First-principles data

gaseous MgCl(OH)⁺, doublet, cation of: chloro(hydroxo)magnesium / ωB97X-D3(BJ) / distance between the magnesium and chlorine atoms 2.192 Å / distance between the magnesium and oxygen atoms 1.852 Å / bond angle ∠(Cl–Mg–O) 78 °
gaseous MgCl(SMe)⁻, doublet, anion of: chloro(methanethiolato)magnesium / ωB97X-D3(BJ) / distance between the magnesium and chlorine atoms 2.315 Å / distance between the magnesium and sulfur atoms 2.378 Å / bond angle ∠(Cl–Mg–S) 114 °
gaseous MgCl(NCO) / PBE0-D3(BJ) / Mg-Cl internuclear separation (center-ligand) 2.167 Å / Mg-N internuclear separation (center-ligand) 1.861 Å / intrinsic atomic orbital charge on the central Mg 1.65 e / q_Bader(Mg), central atom 1.73 e
gaseous MgCl / PBE0-D3(BJ) / Mg-Cl internuclear separation (center-ligand) 2.211 Å / intrinsic atomic orbital charge on the central Mg 0.87 e / q_Bader(Mg), central atom 0.87 e
gaseous MgCl(SH) / PBE0-D3(BJ) / Mg-Cl internuclear separation (center-ligand) 2.176 Å / Mg-S internuclear separation (center-ligand) 2.276 Å / intrinsic atomic orbital charge on the central Mg 1.53 e / q_Bader(Mg), central atom 1.65 e
gaseous MgCl(NEtMe) / PBE0-D3(BJ) / Mg-Cl internuclear separation (center-ligand) 2.187 Å / Mg-N internuclear separation (center-ligand) 1.890 Å / intrinsic atomic orbital charge on the central Mg 1.60 e / q_Bader(Mg), central atom 1.68 e
gaseous MgCl(OEt) / PBE0-D3(BJ) / Mg-Cl internuclear separation (center-ligand) 2.176 Å / Mg-O internuclear separation (center-ligand) 1.751 Å / intrinsic atomic orbital charge on the central Mg 1.68 e / q_Bader(Mg), central atom 1.73 e
gaseous MgCl(OMe), name: chloro(methoxo)magnesium / ωB97X-D3(BJ) / distance between the magnesium and chlorine atoms 2.176 Å / distance between the magnesium and oxygen atoms 1.753 Å / bond angle ∠(Cl–Mg–O) 180 °
gaseous MgCl(NEt2), name: chloro(diethylamido)magnesium / ωB97X-D3(BJ) / distance between the magnesium and chlorine atoms 2.186 Å / distance between the magnesium and nitrogen atoms 1.890 Å / bond angle ∠(Cl–Mg–N) 180 °
gaseous MgCl(NHMe)⁻, doublet, anion of: chloro(methylamido)magnesium / ωB97X-D3(BJ) / distance between the magnesium and chlorine atoms 2.319 Å / distance between the magnesium and nitrogen atoms 1.950 Å / bond angle ∠(Cl–Mg–N) 116 °
gaseous MgCl(OH) / PBE0-D3(BJ) / Mg-Cl internuclear separation (center-ligand) 2.176 Å / Mg-O internuclear separation (center-ligand) 1.761 Å / intrinsic atomic orbital charge on the central Mg 1.68 e / q_Bader(Mg), central atom 1.73 e
gaseous MgCl(NMe2)⁻, doublet, anion of: chloro(dimethylamido)magnesium / ωB97X-D3(BJ) / distance between the magnesium and chlorine atoms 2.319 Å / distance between the magnesium and nitrogen atoms 1.961 Å / bond angle ∠(Cl–Mg–N) 115 °